Computed values

(100) Zn2Co2La3 surface [C2/m], Zn-terminated, with La beneath
functional: r2SCAN
WF: 3.38 eV

(10-1) HfTe3 surface [P21/m], Te-terminated, with 2 Te beneath
functional: r2SCAN+rVV10
WF: 4.66 eV

BaPdIn2 [Cmcm], (010) surface, ending in Ba over 2 In
functional: r2SCAN
WF: 2.20 eV

(011) NiSbTe surface [Pmn21], Sb-terminated, with 2 Ni beneath
functional: r2SCAN
WF: 4.61 eV

Sm2Co7B3 [P6/mmm], (10-11) surface, ending in Sm over CoB and 3 Co
functional: r2SCAN
WF: 3.49 eV

(100) A15 CoV3 surface, V-terminated, with V2Co beneath
functional: r2SCAN
WF: 3.95 eV

(001) CuZr surface [Cm], terminated by 2 Zr, with 2 Cu beneath
functional: r2SCAN
WF: 3.54 eV

Hg2CdSe3 [Cc], (001) surface, ending in half a plane of Hg2Cd over 3 Se
functional: r2SCAN+rVV10
WF: 5.61 eV

(010) Zr2HfC3 surface [C2/m], HfZrC2-terminated, with Zr2C2 beneath
functional: r2SCAN
WF: 3.49 eV

Cu3Si [Pmmn], (001) surface, ending in 2 Cu over Si
functional: r2SCAN
WF: 4.58 eV

(011) Co6FeMn surface [Amm2], MnCo-terminated, with FeCo beneath
functional: r2SCAN
WF: 3.92 eV

SmIr3B2 [P6/mmm], (10-11) surface, ending in Ir over B
functional: r2SCAN
WF: 4.41 eV

LaAu [Pnma], (100) surface, ending in La over Au
functional: r2SCAN
WF: 2.29 eV

(0001) Al3Ba4Ge5 surface [P-6m2], Ba-terminated, with AlGe and Ba beneath
functional: r2SCAN
WF: 2.65 eV

(10-10) 6H-RuBaO3 surface, terminated by half a layer of Ba2Ru2, with O beneath
functional: r2SCAN
WF: 3.29 eV

(100) SnIn3Pd4Ba2 surface [P-4m2], BaPd2In2-terminated, with BaPd2InSn beneath
functional: r2SCAN
WF: 3.48 eV

(010) cementite-type Cr3C surface, Cr-terminated, with CrC beneath
functional: r2SCAN
WF: 4.18 eV

(101) MgCaBa4 surface [P4/mmm], Ba-terminated, with CaMg beneath
functional: r2SCAN
WF: 2.53 eV

(010) Sc4P3S surface [Cmmm], Sc2P2-terminated, with Sc2PS beneath
functional: r2SCAN
WF: 3.80 eV

(20-1) InAu4 surface [C2/m], In-terminated, with Au beneath
functional: r2SCAN
WF: 4.36 eV

TiNb5C5 [C2/m], (20-1) surface, ending in Nb3C2 over TiNb2C3
functional: r2SCAN
WF: 3.85 eV

(001) V7O13 surface [P-1], terminated by half a layer of O, with O and V2O beneath
functional: r2SCAN
WF: 5.44 eV

(100) Ga4CuPtSc2 surface [Amm2], terminated by half a layer of ScCu, with Ga beneath
functional: r2SCAN
WF: 3.86 eV

(001) ZnPtY surface [Pnma], Zn-terminated, with Pt beneath
functional: r2SCAN
WF: 4.11 eV